Simulation summary

Crystal, Space group, Functional, Remark, Mean altermagnetic splitting in HSE06 [eV]
OsTe2Cl12, P-1, a test of r2SCAN+rVV10's magnetic order (no splitting calculated), -, 0.000
tetragonal CrNb2O6, P42/mnm, a study of an altermagnet's splitting in HSE06 (with r2SCAN's k-mesh correction), from a coarse k-mesh, 0.309
rhombohedral BMoO3, R-3c, a test of r2SCAN+U's magnetic order (no splitting calculated), not an altermagnet, 0.000
tetragonal MoO12V5, I41md, a test of r2SCAN+U's magnetic order (no splitting calculated), not an altermagnet, 0.000